DFT results

crystal & symmetry & system & theory & remark & result \\
\hline
Mo diffusion along the Σ13 (31-40)[0001] symmetric tilt grain boundary in hcp Ru & - & - & RPBE & the same calculation in r2SCAN missed its lab check & migration barrier of the pair of substitutional Mo and a vacancy on Ru sites (along [0001]) 1.50 eV; migration barrier of the pair of substitutional Mo and a vacancy on Ru sites (along [5-720]) 1.55 eV; migration barrier of the Mo interstitial or interstitialcy (along [0001]) 0.91 eV; migration barrier of the Mo interstitial or interstitialcy (along [5-720]) 1.96 eV \\
TiAl & P4/mmm & randomly located oxygen interstitial defects (O_i), 5.9 for every 100 atomic sites of the perfect crystal & GGA-PBEsol & - & density of states at the Fermi level 0.79 states/(eV atom) \\
aqueous conversion of [Fe(C2H3O2)3(H2O)3] (octahedral, sextet, ligand bound by 3 carboxyl O) to [Fe(C2H3O2)3(H2O)] (octahedral, sextet, ligand bound by 5 carboxyl O) & - & balanced by liquid water; ligand, in any protonation state: acetate & ωB97M-V/SMD//B3LYP-D4 with no outer waters & not checked against measurements & standard Gibbs energy change at 25 °C -3.7 kJ/mol \\
alpha-quartz SiO$_2$(0001) bearing 9.7 geminal silanol groups per square nanometer & - & C atom (in C6H20AlN3; bonded to 3 H and N; C-N 1.45 Å) of reacted Al(NMe2)3 (turned into C6H20AlN3 (with H2 from the slab, on O)), adsorbate coverage of 0.70 per nm² & PBEsol ΔSCF on r²SCAN+rVV10 geometries & not checked against measurements; other products may be lower & core-level C 1s binding-energy shift (relative to C bonded to 3 H and N in gaseous Al(NMe2)3) 0.08 eV \\
ordered Hf$_{0.5}$Zr$_{0.5}$O$_2$ & Pc & yttrium-on-zirconium substitution neighboring a carbon-on-oxygen substitution, polar orthorhombic phase, Hf and Zr in alternate (001) planes, charge 0, spin 1/2, on the O site with 2 Hf and 1 Zr at a mean 2.11 Å, about C1 symmetry, nucleus: Hf with 6 O at 2.09 to 2.38 Å and 1 C at 2.21 Å, 2.21 Å from the atom with the most spin & DD-PBE0 on HSE06 geometries & this charge is never the stable one; the isotropic part lacks core polarization & isotropic ¹⁷⁷Hf hyperfine coupling a 77.6 MHz; axial ¹⁷⁷Hf hyperfine coupling b (A∥ = a + 2b) 10.4 MHz \\
alpha-Al2O3 & R-3c & interstitial Ir, charge +3, atom: Al with 6 O at 1.85 to 1.94 Å, 1 Ir at 2.26 Å and 1 Al at 2.29 Å, part of the defect & r²SCAN & metastable, as the same atoms form a lower defect & Bader charge of Al (ground state) 2.48 e; change in the Bader charge of Al (from the perfect crystal) -0.03 e \\
Al$_7$BN$_8$ & Cm & yttrium-on-aluminum substitution, alloy with ordered site occupancy, 4b crystallographic site with 4 adjacent nitrogen atoms, 1.90 Å away on average & HSE & this charge state isn't settled & displacement of the Y atom from the lattice site (charge 0) 0.19 Å \\
ZrN & Fm-3m & vacancy-mediated migration of osmium, Zr-site substitutional–vacancy pair, vacancy also on the Zr site & r²SCAN & a structure wasn't relaxed in its final electronic state & Bader charge of Os (at the transition state) -0.14 e; magnetic moment of Os (at the transition state) 0 μB; relaxation volume (at the transition state) 4.9 Å³; shortest Os-N distance (at the transition state) 1.99 Å \\
Zr_1 on Ti(0001) & - & - & GGA-PBEsol & the same calculation in r2SCAN+rVV10 missed its lab check on metal adatoms; the program warned about an electronic state & adsorption energy from the free atom (negative if bound) -6.108 eV \\
gas-phase dissociative electron attachment e⁻ + RuH(hfac)(CO)2 → Ru(hfac)(CO)2⁻ + H & - & hfac: hexafluoroacetylacetonato & B2GP-PLYP-D3(BJ)//ωB97X-D3(BJ) & not checked against measurements & thermochemical threshold energy at 0 K -0.23 eV \\
c-Si & - & substitutional antimony neighboring substitutional gold, charge 0, spin 1, about C3v symmetry, nucleus: Si with 3 Si at 2.33 to 2.35 Å and 1 Sb at 2.53 Å, 4.17 Å from the atom with the most spin, mean of 3 alike & HSE & the ground state is unsure; the isotropic part lacks core polarization & principal ²⁹Si hyperfine value (smallest in size) -0.95 MHz; principal ²⁹Si hyperfine value (middle in size) -0.99 MHz; principal ²⁹Si hyperfine value (largest in size) -4.53 MHz \\
OH-covered a-InGaZnO$_4$ with 6.9 OH sites per nm² & - & reaction OH* + NH3 → NH2* + H2O (surface group's replacement), slab area 1.16 nm² per cell & HSE06-D3(BJ)//r²SCAN+rVV10 & not checked against measurements; one patch of a glass that a learned potential made & adsorption energy before reaction (negative if bound) -0.95 eV; reaction energy (from the separated reactants to the separated products) 0.25 eV; reaction energy (from the separated reactants to the adsorbed products, before desorption) -0.75 eV; desorption energy of the gaseous product 1.00 eV \\
zinc-blende GaP & F-43m & N on P's site next to a vacancy of Ga, charge -1, spin 1, about C3v symmetry, nucleus: Ga with 4 P at 2.36 to 2.37 Å, 4.6 Å from the atom with the most spin, mean of 6 alike & PBEsol on HSE06 geometries & - & net spin on the atom (in its Voronoi cell) 0.000 electrons \\
zircon-type ZrSiO$_4$ & - & indium-on-silicon substitution & r²SCAN & this charge state isn't settled & distance from the In atom to its nearest neighbour, O (charge -3) 2.06 Å; displacement of the In atom from the lattice site (charge -3) 0.72 Å \\
amorphous Ga-Zn-O with Ga:Zn = 1:5 & - & O atom (bonded to 4 Zn; 3.27 Å from the defect) at an O vacancy (charge +2; the missing O was bonded to 2 Ga and 1 Zn; nearest metals Ga at 1.9 Å, Zn at 2.2 Å, Zn at 3.3 Å, Zn at 3.5 Å and Zn at 3.5 Å) & LAK on r²SCAN geometries & such values missed their lab check; a learned potential made the glass; includes a lasting rearrangement of the glass & quadrupole coupling C_Q of ¹⁷O 2.97 MHz \\
fluorinated m-HfO$_2$(-111) (18.3 F/nm²) & - & one impact of a neutral 25 eV Cl atom, incidence: normal, impact parameters: 1.14 Å (F, 1.0 Å above origin) and 1.30 Å (Hf, 0.5 Å below origin), slab temperature: 0 K, depth origin: topmost host atom, positive downward & r²SCAN molecular dynamics & one trajectory, not a mean & gain in potential energy (at 0.8 fs) -0.05 eV; gain in potential energy (at 6.2 fs) -0.06 eV; gain in potential energy (at 11.6 fs) 0.38 eV; gain in potential energy (at 17.1 fs) 3.20 eV; gain in potential energy (at 23.3 fs) 4.87 eV; gain in potential energy (at 30.4 fs) 8.54 eV \\
Si$_3$H$_8$* dissociation into SiH$_3$SiH$_2$SiH$_2$* and H* on the Si-terminated (112) surface of tetragonal MoSi$_2$ with 6.5 preadsorbed Br atoms per nm² & - & cell cross-section 1.24 nm^2 & rev-vdW-DF2 & this method missed its lab check on clean surfaces' barriers; the layer has a lower arrangement that the search missed; the surface itself rearranges; the layer rearranges into a higher form than its reference, and a lower one may exist & energy of the transition state relative to the gas-phase reactant 0.67 eV \\
*Al(CH$_3$)F → *Al(CH$_3$) + *F over Rh(100) & - & - & optB88-vdW//rev-vdW-DF2 & this method puts whole depositions too far uphill & reaction energy (each species adsorbed separately) 0.71 eV \\
the reaction NH2* + O* → NH* + OH* on Ir(100) & - & - & optB88-vdW//rev-vdW-DF2 & not checked against measurements & reaction energy (each species adsorbed separately) 0.20 eV \\
amorphous In-Zn oxide (In:Zn = 2:1) & - & In atom (bonded to 5 O; 2.82 Å from the defect) at interstitial H (charge -1; as a hydroxyl; nearest metals Zn at 2.4 Å, Zn at 2.6 Å, In at 2.7 Å, In at 2.8 Å and In at 2.8 Å) & LAK on r²SCAN geometries & such values missed their lab check, which had only other elements; a learned potential made the glass; it may ionize in a larger cell; metals trap two of the electrons, and in HSE06 such forms are almost never as stable as charge +1 & quadrupole coupling C_Q of ¹¹⁵In -93 MHz \\
Ni$_2$Si & Pnma & cadmium-on-silicon substitution & PBEsol on r²SCAN geometries & not checked against measurements & solution energy (against bulk Cd and bulk Si) 2.34 eV \\
amorphous In-Ga-Zn oxide (In:Ga:Zn = 4:1:1) & - & In atom (bonded to 6 O at 2.07 to 2.41 Å), defect-free, quenched sample 6 & r²SCAN with semicore states & such values missed their lab check, which had only other elements; a learned potential made the glass; the sign means little, as η is near 1 & quadrupole coupling C_Q of ¹¹⁵In -281 MHz \\
Y substituting for Zr in amorphous Cu$_{50}$Zr$_{50}$ & - & avg. over sites & r²SCAN & a learned potential made the glass & Bader charge of Y 1.42 e; Bader volume of Y 15.6 Å³; magnetic moment of Y 0 μB; distance from Y to its nearest atom 2.79 Å \\
non-crystalline In–Ga–Zn oxide with [In]:[Ga]:[Zn] = 2:3:1 & - & In atom (bonded to 6 O; 3.44 Å from the defect) at an O vacancy with one H 5.5 Å away (charge +1; as H on metal; the missing O was bonded to 1 In and 2 Ga; the metals nearest to the vacant site are Ga at 1.8 Å, Ga at 2.1 Å, In at 2.3 Å, Ga at 2.8 Å and Ga at 3.3 Å) & LAK on r²SCAN geometries & such values missed their lab check, which had only other elements; a learned potential made the glass & quadrupole coupling C_Q of ¹¹⁵In -297 MHz \\
non-crystalline In–Ga–Zn oxide with [In]:[Ga]:[Zn] = 1:2:1 & - & O atom (bonded to 1 In and 2 Ga; 3.33 Å from the defect) at an O vacancy with one H 3.9 Å away (charge -1; as H on metal; the missing O was bonded to 2 Ga and 1 Zn; the metals nearest to the vacant site are Ga at 1.3 Å, Ga at 2.1 Å, In at 2.1 Å, Ga at 3.3 Å and Ga at 3.4 Å) & r²SCAN & such values missed their lab check; a learned potential made the glass; metals trap two of the electrons, and in HSE06 such forms are almost never as stable as charge +1 & quadrupole coupling C_Q of ¹⁷O 4.58 MHz; field-gradient asymmetry η 0.33 \\
BN & F-43m & vacant boron site neighboring a carbon-on-boron substitution, charge -1, spin 1/2, about Cs symmetry, nucleus: N with 4 B at 1.56 to 1.59 Å, 2.44 Å from the atom with the most spin, mean of 2 alike & r²SCAN on HSE06 geometries & - & quadrupole coupling eQVzz/h of ¹⁴N 0.11 MHz; net spin on the atom (in its Voronoi cell) 0.040 electrons \\
monoclinic ZrO$_2$ & P2$_1$/c & hydrogen in an interstitial position neighboring a silicon-on-zirconium substitution, charge 0, spin 1/2, about C1 symmetry, nucleus: O with 1 H at 1.00 Å and 3 Zr at 2.17 to 2.26 Å, 2.92 Å from the atom with the most spin & DD-PBE0 on HSE06 geometries & this charge is never the stable one & isotropic ¹⁷O hyperfine coupling a -65.0 MHz; axial ¹⁷O hyperfine coupling b (A∥ = a + 2b) -14.4 MHz; quadrupole coupling eQVzz/h of ¹⁷O -5.59 MHz; net spin on the atom (in its Voronoi cell) 0.080 electrons \\
pristine Cu(111) & - & surface Cu atom (bonded to H and 9 Cu; 0.1 Å above the adsorbate-free surface's top heavy atom; one of 3 alike) beside the adsorbed product of the step H2O → OH* + H* (H2O dissociates at a bond to H), adsorbate coverage of 1.14 per nm² & r²SCAN on r²SCAN+rVV10 geometries & the product may have lower forms & Bader charge of Cu (ground state) 0.07 e; Bader charge of Cu (with the core hole, counting its charge) 0.56 e \\
perovskite SrZrO3 with 1 Al for Zr and 1 interstitial H in 8 formula units & - & lowest arrangement found, stress-free, space group P1, pseudocubic axes a ≤ b ≤ c & DFT-LDA & not checked against measurements; includes local shifts around the defects & mean polar displacement of Zr along a 0.012 Å; mean polar displacement of Zr along b 0.005 Å; mean polar displacement of Zr along c 0.005 Å \\
zinc-blende Si$_{0.5}$Ge$_{0.5}$ & F-43m & manganese-on-silicon substitution, an ordered alloy, charge +1, spin 1, about Td symmetry, nucleus: Si with 4 Ge at 2.40 Å, 7.86 Å from the atom with the most spin, mean of 12 alike & DD-PBE0 on HSE06 geometries & may be spin-contaminated & net spin on the atom (in its Voronoi cell) -0.011 electrons \\
amorphous Ga-Zn-O with Ga:Zn = 5:1 & - & Ga atom (neighbours O at 1.87, 1.88, 1.98, 1.98 and 1.99 Å; nearest metal Ga at 2.73 Å), pristine structure from quench run 5 & HSE06 ΔSCF on r²SCAN geometries & not checked against measurements; a learned potential made the glass & core-level Ga 2p binding-energy shift (relative to its element's mean in the defect-free film) -0.07 eV \\
SiH$_3$SiH$_2$SiH$_2$ adsorbed on a silicon-terminated NbSi$_2$(10-12) slab precovered with 16.9 niobium atoms per nm² & - & cell cross-section 1.53 nm^2 & rev-vdW-DF2 & the surface itself rearranges; the layer rearranges into a lower form than its reference; an adsorbed state may be short-lived; the layer is metastable & net Bader charge on the adsorbate -1.54 e; work function change on adsorption 0.19 eV; highest harmonic wavenumber of the adsorbate 2117 cm-1 \\